Computed values

1. hydroxylated α-cristobalite SiO2(101) (single silanols, 4.9 OH/nm²), adsorbed product of the step O-H* + Ta(NMe2)5 → O-Ta(NMe2)4* + HNMe2, coverage 0.61 × 10¹⁴ cm⁻²: r²SCAN on r²SCAN+rVV10 geometries (remark: the product may have lower forms) shift of the vacuum level by the adsorbate (relative to the adsorbate-free surface) -0.78 eV